DFT results

With SevenNet-0 (machine-learned potential), we obtain for a (100)-oriented surface of YCuBC in P4/nmm, No. 129 (film thickness 3.5 Å) a surface energy of 1.5 J/m².
With HSE06, we obtain for a (100)-oriented surface of EuHfS3 in Pnma, No. 62 (film thickness 14.1 Å) (remark: doubtful: it includes the strain energy of another functional's geometry) a surface energy of 0.6 J/m².
With r2SCAN, we obtain for a (010)-oriented surface of Sn5HgSe6 in C2/m, No. 12 (film thickness 18.8 Å) (remark: doubtful: it includes the strain energy of another functional's geometry) a surface energy of 0.3 J/m².
Calculations on a (10-10)-oriented surface of MnCu4In in P6_3mc, No. 186 (film thickness 4.2 Å) with r2SCAN yield a surface energy of 1.4 J/m².
Calculations on the (010) surface of Cd4HgSeTe4 in Cm (6.8 Å film) with HISS (remark: doubtful: it includes the strain energy of another functional's geometry) yield a surface energy of 0.3 J/m².
Calculations on a (010)-oriented surface of Cs2PdSb2 in Cmcm, No. 63 (film thickness 7.5 Å) with HSE06 yield a surface energy of 0.1 J/m².
Calculations on a (11-20)-oriented surface of Sc2SbTe in R-3m, No. 166 (film thickness 4.1 Å) with r2SCAN yield a surface energy of 0.8 J/m².
With optB88-vdW, we obtain for a (11-20)-oriented surface of VCoSi in P6_3mc, No. 186 (film thickness 3.9 Å) (remark: doubtful: it includes the strain energy of another functional's geometry) a surface energy of 2.4 J/m².
Calculations on a (001)-oriented surface of TiCoP in Pnma, No. 62 (film thickness 13.5 Å) with HISS (remark: doubtful: it includes the strain energy of another functional's geometry) yield a surface energy of 3.1 J/m².
Calculations on a (101)-oriented surface of Nb4WSi3 in I4/mcm, No. 140 (film thickness 11.2 Å) with MACE-MPA-0 (machine-learned potential) yield a surface energy of 2.3 J/m².
With PET-OMAD-S (machine-learned potential), we obtain for the (001) surface of YRh4Ge2 in P42/mnm (5.8 Å film) a surface energy of 2.1 J/m².
Calculations on a (110)-oriented surface of Co2AgAl3 in P4/mmm, No. 123 (film thickness 4.0 Å) with PBEsol yield a surface energy of 2.0 J/m².
With r2SCAN, we obtain for the (11-20) surface of V2GaC in R3m (7.2 Å film) (remark: doubtful: it includes the strain energy of another functional's geometry) a surface energy of 2.8 J/m².
With PBEsol, we obtain for a (010)-oriented surface of BaIn4Sb2 in C2/m, No. 12 (film thickness 7.6 Å) a surface energy of 0.4 J/m².
With r2SCAN, we obtain for a (110)-oriented surface of TiTaNbRu3 in P4mm, No. 99 (film thickness 6.5 Å) a surface energy of 2.5 J/m².
With SevenNet-l3i5 (machine-learned potential), we obtain for a (110)-oriented surface of Nb2Te in C2/m, No. 12 (film thickness 10.2 Å) a surface energy of 0.9 J/m².